Computed values

r²SCAN gives In₃AlB₂P₆ (Cm, no. 8) a computed lowest direct bandgap of 0.873 eV.

PBE+D3(BJ) gives Mo2PS2 (R-3m) (at 6 GPa) a computed bandgap of 0.00 eV.

MS2 predicts that rock-salt VN has a formation enthalpy of -1.04 eV per atom. In experiments on VN (Fm-3m), the formation enthalpy is -52 kcal/mol (298 K).

HSE06@PBE gives a freestanding sheet of WMoS₂Se₂ (biaxial strain ε_∥ = +2.25%) a conduction band minimum below the vacuum level of 3.93 eV.

PET-MAD-S 1.6 (machine-learned potential) gives tetragonal Ruddlesden-Popper Sr₃Hf₂O₇ (I4/mmm, no. 139) a volume of 14.7 Å3/atom.

GGA-PBEsol gives LaLuTa2O8 (P2) (remark: doubtful: it includes the strain energy of another functional's geometry) a formation enthalpy of -3.31 eV per atom.

SevenNet-l3i5 (machine-learned potential) gives NiFe (C2/m, no. 12) (under biaxial strain of +1.5% in the (001) plane) an energy difference ΔE with respect to the unstrained lattice of 1.949 meV/atom and a ⟨σ_∥⟩ (tension positive) of 1.682 GPa.

optB88-vdW gives PbSnBi₂ (R3m, no. 160) (remark: doubtful: it includes the strain energy of another functional's geometry) a formation enthalpy of 0.14 eV per atom.

DFT-LDA predicts that a sheet of GeSe (+0.8% uniaxial strain along a shortest lattice vector) has a m_e* of 0.21 m₀.

DFT-LDA gives GeZnSSe (P-6m2, no. 187) (pressure: 1.5 GPa) a volume of 23.3 Å3/atom.

GGA-PBEsol gives LuTaO4 (P-421m) an energy relative to the ordered Cmmm structure of -47.13 meV/atom.

PBE0@PBE gives ordered W₀.₂₅Mo₀.₇₅Te₂ (Pmm2, no. 25) (under biaxial strain of +1% in the (010) plane) a computed lowest direct bandgap of 2.000 eV.

SevenNet-0 (machine-learned potential) predicts that GeHfO₄ (P2₁/m, no. 11) (remark: without LO-TO splitting) has a highest optical phonon frequency at Γ of 993 1/cm.

GGA-PBE predicts that Pb₂SnTiO₆ (P4/mmm, no. 123) has a volume of 13.3 Å3/atom.

GGA-PBE predicts that ordered Mg₀.₅Zn₀.₅O (P3m1, no. 156) (under biaxial strain of -1% in the (10-10) plane) has a static dielectric constant of 7.7.

GGA-PBE predicts that TiCoPtAl (Pmmm) has a longest Ti–neighbour distance in the first coordination sphere of 2.896 angstrom.